DFT results

Compound  Space group  Functional  Incompressibility [GPa]
SrBe₁₃  #226  r2SCAN  96